DFT results

Pca2_1 Hf$_{0.5}$Zr$_{0.5}$O$_{2}$(111) ferroelectric capacitor with Ir(111) electrodes under short-circuit boundary conditions, 6 cation planes thick, ordered alloy, fcc Ir strained to fit the film, abrupt single-domain model, polarization counted from cubic fluorite, with 1/2 O added for each outermost cation at its top interface, polarized toward the top interface by TASK on r2SCAN+rVV10 geometries (remark: not checked against measurements) → out-of-plane electric field in the film (negative when opposite to the polarization) 3.4 MV/cm
wet-etch step in which HBr in water breaks the Al-P bond of the AlP cluster model AlCl2(H2O)-PH2, reactants plus 3 explicit H2O, preformed etchant complex conc. 1 M, incoming group attaches to the metal first by LC-ωPBE-D3(BJ)/SMD//B3LYP-D4 (remark: this method missed its lab check; includes the metal's uptake of water; the metal may hold too few waters) → G$_{rel}$ of the reactant complex (RC) at 25 °C, with the infinitely separated reactants set to zero 5.1 kJ mol⁻¹, G$_{rel}$ of the first TS (H transfer) at 25 °C, referenced to the free reactants 19.3 kJ mol⁻¹, G$_{rel}$(INT1), separated-reactant reference, intact bond and no new group other than water on the metal, 25 °C -95.4 kJ mol⁻¹, G(TS2) − ΣG(isolated reactants) for the Al–Br bond-forming step at 25 °C -51.0 kJ mol⁻¹, G$_{rel}$ of intermediate 2 after coordination of a new non-water ligand to the metal and before bond cleavage (25 °C, reference: separated reactants) -71.1 kJ mol⁻¹, Gibbs free energy change from the isolated reactants to transition state 3 (aluminum–phosphorus bond scission) at 25 °C -61.3 kJ mol⁻¹
a free-standing (101) film of 3 cation layers cut from tetragonal (P42/nmc) Hf0.5Zr0.5O2, indexed on a 3.6 × 3.6 × 5.2 Å cell, Hf and Zr in alternate planes, in-plane lattice relaxed, with areas as cut, bare by r2SCAN+rVV10 (remark: not checked against measurements) → cation layer 1 effective coordination number (layers numbered from the higher-vacuum-level side) 6.6, cation layer 2 effective coordination number (layers numbered from the higher-vacuum-level side) 7.0, cation layer 3 effective coordination number (layers numbered from the higher-vacuum-level side) 6.6
vacant Si site near the boundary between SiO$_{2}$ and a Si(111) substrate, Δz = 1.5 Å into Si from interface 2, site with coordination 4 (all Si) by HSE06 (remark: one site in one model; shallow levels aren't counted; includes a wider rearrangement of the stack; the carrier is trapped on other atoms nearby) → stable charge state at the Si VBM 0.00 e, stable charge state with the Fermi level at the conduction band minimum of Si -1 e
the reaction Si3H8* → SiH3SiH2SiH2* + H* on Si/Ti-terminated Ti5Si3(0001) by harmonic transition-state theory on RPBE//rev-vdW-DF2 (remark: the program warned about an electronic state; it probably has a faster way to split) → log10 of the forward rate coefficient in s⁻¹ at 200 °C 7.8, log10 of the forward rate coefficient in s⁻¹ at 300 °C 8.6, log10 of the forward rate coefficient in s⁻¹ at 400 °C 9.1, log10 of the reaction probability per gas-surface collision at 300 °C 0.0
In-Ga-Zn oxide (amorphous, 3:1:2 metal atomic ratio), In atom (with a share of the trapped electrons; neighbours O at 2.09, 2.14 and 2.19 Å; nearest metal Ga at 3.04 Å; 4.76 Å from the defect) at an O vacancy holding one H (charge -1; as H on metal; the missing O was bonded to 1 In and 2 Zn; nearest metals Zn at 1.8 Å, Zn at 2.0 Å, In at 2.1 Å, In at 3.3 Å and Ga at 3.4 Å) by HSE06 ΔSCF on r2SCAN geometries (remark: not checked against measurements; a learned potential made the glass; it may ionize in a larger cell; metals trap two of the electrons, and in HSE06 such forms are almost never as stable as charge +1; without the cell's charged background, about 0.2 eV higher per unit of positive charge) → ΔE$_{B}$(In 3d) with respect to the pristine-film In average -0.91 eV
Cu-Be compound CuBe [Pm$\bar{3}$m], tensile axis ∥ [111], all other σ$_{ij}$ = 0 by r2SCAN (remark: past the first instability in r2SCAN) → lateral strain ε$_{lat}$ normal to the plane containing the load axis and [1$\bar{1}$0] at 12.5% longitudinal tensile strain -2.1 %, lateral strain ε$_{lat}$ normal to the plane containing the load axis and [1$\bar{1}$0] at 15% longitudinal tensile strain -2.5 %, lateral strain ε$_{lat}$ normal to the plane containing the load axis and [1$\bar{1}$0] at 17.5% longitudinal tensile strain -3.1 %, lateral strain ε$_{lat}$ normal to the plane containing the load axis and [1$\bar{1}$0] at 20% longitudinal tensile strain -3.5 %, lateral strain ε$_{lat}$ normal to the plane containing the load axis and [1$\bar{1}$0] at 22.5% longitudinal tensile strain -4.0 %, lateral strain ε$_{lat}$ normal to the plane containing the load axis and [1$\bar{1}$0] at 25% longitudinal tensile strain -4.5 %
CoSi (cobalt silicide) [P2$_{1}$3], O atoms randomly occupying interstitial sites, 12.0 per 100 host sites, ferromagnetic initial configuration, static lattice, directionally averaged by r2SCAN + Kubo-Greenwood on PBEsol geometries (remark: not checked against measurements; unreliable and perhaps mostly an artifact, as the method gives even the perfect crystal a sizable resistivity; the host has few or slow carriers, so it may be off severalfold; functionals differ widely on it; some moments ended antiparallel, which may not be the lowest order; a cell changed shape, which a film might not allow; not fully relaxed; this functional tends to overestimate metals' moments) → residual electrical resistivity of the up-spin subband alone (initial moments taken as spin up) 790 micro-ohm cm, residual resistivity ρ_↓ of the spin channel antiparallel to the initial magnetic moments 1600 micro-ohm cm
In-Ga-Zn oxide (amorphous, 2:1:3 metal atomic ratio), In atom (with a share of the trapped electrons; neighbours O at 2.16, 2.17, 2.25, 2.26 and 2.61 Å; nearest metal Zn at 2.62 Å; 2.06 Å from the defect) at an O vacancy (charge 0; the missing O was bonded to 2 In and 1 Zn; nearest metals Zn at 1.3 Å, In at 2.1 Å, In at 2.2 Å, Ga at 2.9 Å and Ga at 3.0 Å) by LAK on r2SCAN geometries (remark: such values missed their lab check, which had only other elements; a learned potential made the glass) → ¹¹⁵In nuclear quadrupole coupling constant (C_Q) 267 MHz, EFG asymmetry parameter η 0.78
gas-phase oxidative addition Pt(CH3)2(cod) + Cl2 → Pt(CH3)2(cod)Cl2, cod: 1,5-cyclooctadiene by transition-state theory with Eckart tunneling on ωB97M-V//ωB97X-D3(BJ) (remark: this method missed its lab check on rates; may be far slower at low pressure) → log10 of the per-collision reaction probability at 100 °C in the high-pressure limit -19.2, log10 of the per-collision reaction probability at 200 °C in the high-pressure limit -16.1, log10 of the per-collision reaction probability at 300 °C in the high-pressure limit -14.0, log10 of the per-collision reaction probability at 400 °C in the high-pressure limit -12.6
Ge(100)-2×1 surface saturated with H–Ge–Ge–OH dimers, all oriented the same way within a row, C atom (in C2H6Ga; bonded to 3 H and Ga; one of 2 alike) of the adsorbed product of the step O-H* + GaMe3 → O-GaMe2* + CH4, 0.78 nm⁻² coverage by r2SCAN on r2SCAN+rVV10 geometries (remark: the product may have lower forms) → ground-state partial charge on C from Bader analysis -0.34 e, final-state Bader charge of C, including the core-hole charge -1.19 e, adsorbate Bader electron gain in the core-hole state (overstates charge transfer) 0.13, range of initial-state C 1s core-level shifts among like atoms (max − min) 0.06 eV
wurtzite BeO, F substituting for O neighboring B substituting for Be (F$_{\mathrm{O}}$–B$_{\mathrm{Be}}$), ground-state configuration in each charge state by DD-r2SCAN (remark: not checked against measurements) → minimum principal component of the elastic dipole tensor, charge state +1, Fermi level at the valence band maximum (positive for expansion) -1.9 eV, P$_{2}$ (principal elastic dipole components ordered P$_{1}$ ≤ P$_{2}$ ≤ P$_{3}$, positive = expansive), q = +1, E$_{F}$ = E$_{VBM}$ 1.9 eV, largest principal value of the elastic dipole tensor in charge state +1 with the Fermi level at the VBM (positive for lattice expansion) 12.6 eV